Simulation summary

[r2SCAN+rVV10] short-circuited TiN(111)/Hf0.5Zr0.5O2(001)/TiN(111) capacitor with a polar Pca2_1 film and Ti-terminated electrodes, 8 cation planes thick, ordered alloy, rock-salt TiN strained to fit the film, abrupt single-domain model, polarization counted from cubic fluorite, with W in place of the metal of the electrode's first plane at its top interface, polarized toward the top interface, at the interface that the polarization points toward (remark: not checked against measurements): interfacial O–W contact density (O in the film, W in the electrode) = 7.6 per nm², minimum O(film)–W(electrode) interatomic distance d_min = 2.00 Å, avg. contact length, film O to electrode W = 2.03 Å, interfacial Zr–W contact density (Zr in the film, W in the electrode) = 13.9 per nm², minimum Zr(film)–W(electrode) interatomic distance d_min = 2.84 Å, avg. contact length, film Zr to electrode W = 3.27 Å